Calculated properties

monoclinic HfO2 (space group P21/c), Mg on Hf's site, net spin 1 μB at charge -1 and 0 μB at charge -2
functional: DFT-r2SCAN
remark: one charge is never the lowest (negative U); such barriers missed their lab check, and real ones can be far lower
classical barrier to electron trapping by the defect in charge state -1, from configuration-coordinate curves: 2.00 eV